Simulation summary

crystal; space group; case; theory; result
tungsten molybdenum silicide W2MoSi6; Fmmm, No. 69; (0 0 1) slab, 6.8 Å film; DFT (LDA); work function 4.75 eV
P; -; substitutional Sb atom in a sheet, under +0.8% of biaxial strain in its plane, 6.25% Sb; DFT-HSE06; "calculated widest band gap in the vicinity of the Fermi level 1.562 eV; calculated HOMO-LUMO energy gap ΔE_HL 1.562 eV"
titanium vanadium carbide TiVC2; R-3m, No. 166; (10-10) slab, 4.3 Å film; DFT-PBE; mean density of states in a window of roughly ±0.2 eV centred on E_F 0.650 states/eV per atom
SiGeO4; Cmmm; Pd substituting for Ge, 1 in 4; HSE06@PBE; "calculated widest band gap in the vicinity of the Fermi level 2.758 eV; calculated HOMO-LUMO energy gap ΔE_HL 2.758 eV"